First-principles data

We ran r²SCAN+rVV10 on C$_{12}$H$_{18}$ [R$\bar{3}$, rhombohedral] and found that its splitting of the top two valence bands is 0.00 eV.
We ran r²SCAN+rVV10 on Cs$_{2}$CaGeI$_{6}$ [P4/mmm, tetragonal] and found that its splitting of the top two valence bands is 0.65 eV.
We ran r²SCAN+rVV10 on C$_{14}$H$_{7}$Cl$_{2}$FN$_{2}$O$_{3}$ [P$\bar{1}$, triclinic] and found that its splitting of the top two valence bands is 0.01 eV.
We ran r²SCAN+rVV10 on C$_{10}$H$_{7}$N$_{3}$S$_{2}$ [P2$_{1}$/m, monoclinic] and found that its splitting of the top two valence bands is 0.09 eV.